Computed values

BeZn<sub>3</sub>Te<sub>4</sub> (beryllium zinc telluride) (space group P-43m) by PBEsol+U+D3(BJ)-ATM -> mean electronic relative permittivity 8.390, long-wavelength refractive index (mean over directions) 2.897, birefringence (extraordinary less ordinary index) 0.000
LaO<sub>4</sub>Sb (space group I4<sub>1</sub>/a) by r2SCAN+D3(BJ)-ATM -> static dielectric constant 18
BiGa<sub>4</sub>NP<sub>2</sub> (space group Pmm2) by hybrid DFT (HSE06) -> formation energy -0.1 eV per atom
ordered Mg<sub>0.5</sub>Zn<sub>0.5</sub>Te (space group P-4m2) by PET-MAD-S 1.6 (machine-learned potential) -> mean lattice thermal conductivity at 300 K 14.79 W/(m K), lattice thermal conductivity across the c axis at 300 K 15.68 W/(m K), lattice thermal conductivity along the c axis at 300 K 13.02 W/(m K), mean lattice thermal conductivity at 300 K with a single isotope of each element 15.46 W/(m K)
Rb2ZrCl6 (space group R-3) by HSE06+D3 (remark: without LO-TO splitting) -> highest zone-center phonon frequency 330 cm⁻¹
Ti3Se2S4 (space group C2/m) by rVV10 -> density of states within about 0.4 eV of the Fermi level 0.319 states/eV per atom, shear modulus (Hill average) 25.15 GPa, Young's modulus (Hill average) 62.29 GPa, highest zone-centre vibration of the computed cell 336.8 cm⁻¹, energy of mixing from TiSe2 and TiS2 in the P-3m1 structure 2.202 meV/atom, Poisson's ratio (Hill average) 0.238
TaInS<sub>2</sub> (tantalum indium sulfide) (space group P-6m2), +2.4% [0001] uniaxial strain by hybrid DFT (HSE06) -> density of states within about 0.2 eV of the Fermi level 0.346 states/eV per atom, mean Fermi velocity 5.580 10⁵ m/s
intermetallic RhPd (space group P4/mmm) by DFT-PBEsol -> density of states within about 0.2 eV of the Fermi level 1.740 states/eV per atom, mean Fermi velocity 3.475 10⁵ m/s, Drude plasma energy (mean over directions) 7.827 eV, Drude plasma energy (in the basal plane) 7.798 eV, Drude plasma energy (along c) 7.886 eV, resistivity times mean free path, ρλ (mean over directions) 3.970 10⁻¹⁶ Ω m²
ordered Ta<sub>0.5</sub>Nb<sub>0.5</sub>Pt<sub>4</sub> (space group P4/m) by PET-OMAD-S (machine-learned potential) -> transverse speed of sound in a polycrystal 2.123 km/s, elastic Debye temperature 286.0 K
ScLuO<sub>3</sub> (scandium lutetium oxide) (space group P-6m2) by DFT (r2SCAN) -> volume 16 Å³ per atom
MoRhP (molybdenum rhodium phosphide) (space group P-62m) by WC (remark: doubtful: it includes the strain energy of another functional's geometry) -> formation energy -0.6 eV per atom
Al<sub>2</sub>Ca<sub>2</sub>Ga<sub>4</sub>MgZn (space group C222) by PET-MAD-S 1.6 (machine-learned potential) -> volume 20 Å³ per atom